DFT results

| Compound | Space group | System | Functional | Result | experiment |
|---|---|---|---|---|---|
| MoCoNi$_2$Si$_5$ | Imm2, orthorhombic | (010)-oriented surface, 7.6 Å thick film | LDA | work function φ 4.61 eV | - |
| wurtz-stannite AgCd$_2$GaS$_4$ | - | Al$_{Ga}$ center, 1 of 4 replaced | PBEsol | calculated maximum bandgap in the neighbourhood of the Fermi energy 1.109 eV; calculated energy gap between occupied and unoccupied states 1.109 eV | undoped AgCd2GaS4 (orthorhombic, Pmn21): optical gap = 2.15 eV (300 K) |